Within DFT-r2SCAN, Sc₂As (#129) is found to have a theoretical E_gap of 0.00 eV.
Rb₂TiBr₄I₂ (#12) was studied in N12-SX, where its theoretical direct band gap equals 2.351 eV.
a HfTaSi(1 0 0) slab (#129) (slab thickness = 9.5 Å) was studied in DFT (LDA) (remark: doubtful: it includes the strain energy of another functional's geometry), where its surface energy σ equals 2.93 J/m².
Within MACE-MPA-0 (machine-learned potential), MnFe₂Co₂ (#69) (remark: without LO-TO splitting) is found to have a highest Γ-point phonon frequency of 252 cm-1.